Calculations on the gas-phase dissociative ionization e⁻ + Me2S2 → SMe⁺ + SMe + 2 e⁻ (parent molecule: dimethyl disulfide) with PBE0-D3(BJ)//ωB97X-D3(BJ) (remark: not checked against measurements) yield a thermochemical threshold Eth(0 K) of 11.82 eV.
With r2SCAN, we obtain for a Ga atom (bonded to 4 O; 3.26 Å from the defect) at an O vacancy holding one H (charge +1; as H on metal; the missing O was bonded to 2 In and 1 Ga; nearest metals Ga at 1.9 Å, In at 2.4 Å, In at 2.9 Å, Zn at 3.3 Å and Zn at 4.0 Å) in amorphous InGaZnO4 of low density (4.75 g/cm³) (remark: such values missed their lab check; a learned potential made the glass) a ⁷¹Ga quadrupolar coupling constant C_Q of -19.3 MHz and an asymmetry parameter η of the electric field gradient tensor of 0.71.
Calculations on a vacancy of O in HfSiO4 (I41/amd) (in its lowest form at each charge) with r2SCAN (remark: not checked against measurements) yield a (2+/0) transition level above the valence band of 2.46 eV, a pressure coefficient of ε(+2/0) − EV of -16 meV/GPa and a d[EC − ε(+2/0)]/dP of 41 meV/GPa.
With DD-r2SCAN, we obtain for S substituting for N (S_N) in beta-Si₃N₄ (P6₃/m, #176) (at the N site with 3 Si neighbors (average distance 1.74 Å), spin moment 1 μB in the -2 charge state and 0 μB in the -3 charge state, with the -3 charge state in a metastable structure) (remark: it has rearranged away from the named sites; one charge is never the lowest (negative U)) a (2-/3-) triple acceptor level above the valence band of 5.23 eV and a (2-/3-) triple acceptor level below the conduction band of 1.72 eV.
With harmonic transition-state theory on rev-vdW-DF2, we obtain for *MoOCl → *MoCl + *O on Mo(110) predosed with oxygen to 10.7 atoms nm⁻² (surface cell area 1.12 nm²) (remark: this method missed its lab check on clean surfaces' barriers; the layer rearranges into a higher form than its reference, and a lower one may exist; the layer has a lower arrangement that the search missed; the barrier may be too high, as the path starts above the reactants' lowest state; the saddle has no imaginary mode on a rigid slab; may be too fast, as any rise to the separated fragments isn't counted) a log10 k_fwd (s⁻¹) at 200 °C of 1.0, a log10 k_fwd (s⁻¹) at 300 °C of 3.2 and a log10 k_fwd (s⁻¹) at 400 °C of 4.7.
With HSE06 at r2SCAN's lattice, we obtain for the F-vacancy pair (F_O–V_Si) in α-quartz SiO₂ (P3₂21, #154) (charge 0, C1 symmetry, local vibrational mode: the 2nd highest of 2, mainly a stretch of Si-F, in a phonon gap) (remark: its lab check passed, but had no case like this) a mode frequency (harmonic) of 978 cm-1.
With PBEsol on HSE06 geometries, we obtain for a N monovacancy (V_N) in BN (F4̄3m, #216) (charge +2, spin 1/2, about Td symmetry, nucleus: B with 3 N at 1.49 Å, with the most spin, mean of 4 alike) a ¹¹B isotropic HFCC of 11.4 MHz, a dipolar hyperfine coupling T of ¹¹B (A∥ = a_iso + 2T) of 9.59 MHz, a ¹¹B nuclear quadrupole coupling eQV_zz/h of 3.34 MHz and a net unpaired spin inside the atomic Voronoi polyhedron of 0.166 electrons.
Calculations on monoclinic (P21/c) Hf0.5Zr0.5O2 with Ge on 6.25% of the cation sites (clamped to the polar phase's (001) plane at 0% biaxial strain, in its own lowest orientation, one quasi-random Hf15Zr15Ge2O64 cell) with r2SCAN (remark: not checked against measurements) yield a smallest pseudocubic lattice constant of 5.028 angstrom, an intermediate-length cell edge in the pseudocubic setting of 5.281 angstrom and a maximum pseudocubic lattice parameter of 5.302 angstrom.
Calculations on the reaction O-ZnEt* + N2O → O-Zn(OEt)* + N2 (oxidant's insertion; following O-H* + ZnEt2 → O-ZnEt* + C2H6; the grafted Zn is bonded to one O and one OH of the surface) on hydroxylated wurtzite ZnO(0001) with 5.6 bridging OH/nm² (1.08 nm² surface cell) with rev-vdW-DF2//r2SCAN+rVV10 (remark: not checked against measurements; the polar slab has an unscreened field) yield a reactant adsorption energy (negative if bound) of -0.22 eV, a net reaction energy including product desorption, from separated reactants to separated products of -2.50 eV, an energy of the adsorbed products relative to the separated reactants, before desorption of -2.62 eV and an E_des (product) of 0.12 eV.
With transition-state theory on r2SCAN+rVV10, we obtain for tetrakis(ethylmethylamido)hafnium adsorbed on a full inhibitor layer of trimethoxy(propyl)silane (bound by Si(nPr)(OMe)3 → SiC5H13O2* + CH2O* + ½ H2; 2.0 per nm²) on clean tungsten (110) surface (1.48 nm² supercell) (remark: not checked against measurements; with estimated vibrations) an Arrhenius Ea for molecular desorption at 250 °C of 0.88 eV, a log10 of the attempt frequency for molecular desorption in s⁻¹ at 250 °C of 20.4, a log10 of the first-order rate constant for molecular desorption in s⁻¹ at 150 °C of 9.9 and a log10 of the first-order rate constant for molecular desorption in s⁻¹ at 250 °C of 11.9.
With r2SCAN+rVV10, we obtain for a Zn atom (in CH3Zn; bonded to C, and to 3 Cu of the surface) of reacted ZnMe2 (split into CH3Zn (on Cu) and CH3 (on Cu)) on bare Cu(111) (coverage 1.14 per nm²) (remark: other products may be lower) an internuclear distance of the zinc-carbon bond of 1.94 angstrom, a smallest r(Zn–Cu) to a substrate atom of 2.46 angstrom, a longest Zn–Cu bond length to the surface of 2.49 angstrom and a height relative to the topmost heavy atom of the surface before adsorption of 2.0 angstrom.
With HSE06 on r2SCAN geometries, we obtain for an O atom (bonded to 3 In and 1 Zn; 2.81 Å from the defect) at an O vacancy holding one H (charge +1; as H on metal; the missing O was bonded to 2 In and 2 Zn; nearest metals Zn at 2.0 Å, In at 2.1 Å, In at 2.4 Å, Zn at 2.6 Å and Zn at 3.1 Å) in amorphous 3:1:1 indium-gallium-zinc oxide (remark: such values missed their lab check; a learned potential made the glass) a ¹⁷O NMR quadrupolar coupling parameter C_Q of 2.46 MHz.
With transition-state theory on PBEsol with r2SCAN+rVV10's prefactor, we obtain for an isolated Ir adatom at an In-alloyed A-type step edge on Ir(111) (In in alternate edge sites) (remark: the same calculation in r2SCAN+rVV10 missed its lab check on barriers; the adatom is metastable, as it's lower once it enters or rearranges the surface; the added element's arrangement is assumed) an interlayer mass-transport rate per path, hopping mechanism, downward, at 25 °C of 4.8e-08 s⁻¹, an interlayer mass-transport rate per path, hopping mechanism, downward, at 100 °C of 0.00041 s⁻¹, an interlayer mass-transport rate per path, hopping mechanism, downward, at 250 °C of 13 s⁻¹ and an interlayer mass-transport rate per path, hopping mechanism, downward, at 400 °C of 3900 s⁻¹.
Calculations on acac ligand loss from Al(C₂H₅)₂(acac)* to give Al(C₂H₅)₂* and acac* on Al₃Sc(111) with Al/Sc termination (acac: acetylacetonate) with r2SCAN+rVV10//rev-vdW-DF2 (remark: the same calculation in rev-vdW-DF2 missed its lab check; DFT didn't follow the whole path) yield an Ea from the adsorbed reactant of 0.50 eV and a transition-state energy referenced to the vapor-phase reactant of -1.07 eV.
With PBE0-D3(BJ) on r2SCAN+rVV10 geometries, we obtain for the reaction Si-CH3 + NH3 → Si-NH2 + CH4 of one molecule with one Si-CH3 bond in organosilicate glass (SiCOH) with one methyl group to each Si (modelled as Si22C22O33H66) (at one 1.85 Å bond picked as typical, with the attacked Si bonded to 3 O and 1 C, and the leaving C to 3 H and 1 Si at angles of 110°, 111° and 112° to the bond) (remark: the glass is a bond-switching model) a computed Γ-point band gap of the cell before the molecule is introduced of 7.65 eV, a computed Γ-point electronic gap of the cell in the initial state (molecule in place, not yet reacted) of 7.26 eV, a computed Eg (Γ point, TS) of 6.52 eV and a computed Eg (supercell, Γ, product state) of 7.01 eV.
With rev-vdW-DF2, we obtain for the reaction CH3CH2NHCH3* → CH3NHCH2CH2* + H* on Ni(111) a C–H distance in the transition state, breaking bond of 1.56 angstrom, a magnitude of the imaginary vibrational wavenumber at the saddle point, slab kept rigid of 803 cm-1, a Q_ads^TS (Bader, net) of -0.04 e and a ΔE_ZPE‡ for the forward reaction of -0.17 eV.
With a collision-limit estimate on CCSD(T)//PBE0-D3(BJ), we obtain for the gas-phase reaction MoCl4 → MoCl3 + Cl (remark: not checked against measurements) a log10 of an upper bound on the high-pressure rate constant in s⁻¹ at 200 °C of -18.1, a log10 of an upper bound on the high-pressure rate constant in s⁻¹ at 300 °C of -12.0 and a log10 of an upper bound on the high-pressure rate constant in s⁻¹ at 400 °C of -7.7.
With transition-state theory on r2SCAN+rVV10, we obtain for the reaction PH3(g) → PH2* + H* (dissociative adsorption) at the two atoms of one dimer (bare Ge and bare Ge) on clean Si(001)-2×1 (2.36 nm² cell) (remark: this method missed its lab check on barriers) a log₁₀ of the rate of crossing the barrier from the gas, per free site, in s⁻¹, at p = 1 Torr and T = 400 °C of 3.8, a log₁₀ of the rate of crossing the barrier from the gas, per free site, in s⁻¹, at p = 1 Torr and T = 600 °C of 3.5, a log₁₀ of the rate of crossing the barrier from the gas, per free site, in s⁻¹, at p = 1 Torr and T = 800 °C of 3.4 and a log₁₀ of the rate of crossing the barrier from the gas, per free site, in s⁻¹, at p = 1 Torr and T = 1000 °C of 3.3.
With HSE06, we obtain for orthorhombic Pca2_1 HfO₂ with Y and Si on 6.25% and 3.12% of the cation sites and compensating V_O on 1.56% of the O sites (σ = 0, Hf₂₉Y₂SiO₆₃ SQS (one configuration), monodomain, direction 1 = longest axis, direction 3 = +P defined from the fluorite structure) (remark: not checked against measurements) a piezoelectric charge constant d33 of -1.0 pm/V, a piezoelectric charge constant d31 of -2.7 pm/V, a piezoelectric charge constant d32 of -1.4 pm/V, a piezoelectric charge constant d15 of -1.0 pm/V, a piezoelectric charge constant d24 of 7.2 pm/V and a d33,f piezo coefficient of a clamped thin film (c-axis direction) of -2.16 pm/V.
Calculations on substitutional Sn on the Rh site 0.5 Å below the Si-terminated (011) surface of MnP-type RhSi (tin atom shifts off its nominal site on relaxing, crystal axes b < a < c) with rev-vdW-DF2 (remark: this method missed its lab check on pure metals) yield an energy change on replacing one rhodium atom with tin (source: solid α-tin, sink: solid rhodium) of 1.14 eV.
With r2SCAN, we obtain for S replacing Al at the coincidence heterointerface of RuAl(110) and the N-terminated (111) face of TiN (solute replacing Al, d = 1.0 Å from the interface plane, solute density 1/1.64 nm⁻², coincidence cell 13:21, twist 11.3°, ε(TiN) = 1.7%, -1.2%) (remark: not checked against measurements; an idealized interface, with no sites tried inside the TiN) a solute binding energy relative to a substitutional site in bulk RuAl, negative if bound of -0.17 eV.
Calculations on an isolated Al adatom at an Si-alloyed A-type step edge on Al(111) (Si in alternate edge sites) with RPBE (remark: the same calculation in r2SCAN+rVV10 missed its lab check on metal adatoms; the adatom is metastable, as it's lower once it enters or rearranges the surface; the added element's arrangement is assumed) yield an adatom adsorption energy at the lower step edge, referenced to the isolated atom (negative if bound) of -2.992 eV.
With r2SCAN+rVV10, we obtain for the reaction PH3(g) → PH2* + H* (dissociative adsorption) at neighbouring atoms of two dimers in one row (bare Ge and bare Ge) on clean Ge(001)-(2×1) (2.56 nm² surface cell) a d(P-Ge) of the new bond, product of 2.35 angstrom and a d(H-Ge) of the new bond, product of 1.54 angstrom.
With r2SCAN+rVV10, we obtain for the polar Pca2₁ phase of ZrO₂ with 6.25 cat.% Ti ((001) film, in-plane biaxial strain 0%, a single quasi-random Zr₃₀Ti₂O₆₄ configuration, best (lowest) unconstrained path found for reversing P in 32 f.u.) (remark: not checked against measurements) a transition-state energy for polarization switching, relative to the initial polar state of 28.2 meV per formula unit.
With optB88-vdW on rev-vdW-DF2 geometries, we obtain for an ordered monolayer of the amine C12H27N (R-NH2 → RNH2*, R = dodecyl) on bare monoclinic HfO2(001) (2.53 molecules per nm², 2 per cell) (remark: not checked against measurements; includes a rearrangement of the surface) an energy change per molecule on reaction of the gas with the uncoated surface (negative if energy is released) of -3.01 eV.
Calculations on an O dangling bond (backed by three Hf) near the interface of amorphous HfO2 on monolayer WS2 (1.9 Å into the amorphous HfO2 from interface 1) with HSE06+D3(BJ) (remark: one site in one model; this method missed its lab check) yield an isotropic HFCC (17O) of the atom with the largest spin population, charge state 0 of -48.6 MHz.
Calculations on the recoil ejection of SiCl3 from the surface of H/Si(100)-(2×1) (1 H per dimer atom) + HCl (5.1 nm⁻²) (COM kick to SiCl₃ along the outward normal, 1 Si-Si bond to slab, group's Si at depth 1.07 Å from topmost atom, A_cell = 1.18 nm², T = 0 K) with r2SCAN (remark: this method missed its lab check on differences between elements' cohesive energies) yield an unrelaxed removal energy of neutral SiCl₃ (all atoms fixed) of 2.93 eV.
Calculations on an ordered monolayer of the carboxylic acid C5H10O2 (R-COOH → RCOO* + ½ H2, R = butyl) on bare Ta(110) substrate (Γ = 5.21 molecules nm⁻², 2/cell) with rev-vdW-DF2 (remark: this kind of calculation missed its lab check; such changes were mostly too negative; a carboxylate has bent over, and binds through its carbon too) yield a ΔΦ of -2.21 eV.
Calculations on an extra Cu atom in amorphous Ge2As3Se5 (charge +1, mean over cells) with r2SCAN (remark: a learned potential made the glass; the guest binds to a flaw of the glass in some cells) yield a Bader charge of Cu in the initial state of the migration of 0.40 e, a net spin moment at the start of migration of 0 Bohr magnetons, a nearest-neighbour distance of Cu in the initial state of migration of 2.35 angstrom and a strain energy of the glass in the initial state of migration of 0.26 eV.
With ωB97M-V//ωB97X-D3(BJ), we obtain for the gas-phase ion-pair formation e⁻ + WEtF5 → WF5⁻ + C2H5⁺ + e⁻ (remark: not checked against measurements) a thermochemical threshold Eth(0 K) of 7.49 eV.
Calculations on the gas-phase ligand exchange Ti(N(CH3)2)2Cl2 + AlH3 → TiH(N(CH3)2)Cl2 + AlH2(N(CH3)2) with collision-limit rate theory on ωB97M-V//ωB97X-D3(BJ) (remark: not checked against measurements; no saddle was found, and the real rate may be far lower; the pair may be trapped as a complex) yield an upper-bound log₁₀[k∞(100 °C)/(cm³ molec⁻¹ s⁻¹)] of -11.3, an upper-bound log₁₀[k∞(200 °C)/(cm³ molec⁻¹ s⁻¹)] of -10.6, an upper-bound log₁₀[k∞(300 °C)/(cm³ molec⁻¹ s⁻¹)] of -10.1 and an upper-bound log₁₀[k∞(400 °C)/(cm³ molec⁻¹ s⁻¹)] of -9.8.
Calculations on the AlHF⁻ + F dissociation channel of electron attachment to an isolated AlHF₂ molecule with r2SCAN-D4//ωB97X-D3(BJ) (remark: not checked against measurements) yield a thermochemical threshold Eth(0 K) of 5.48 eV.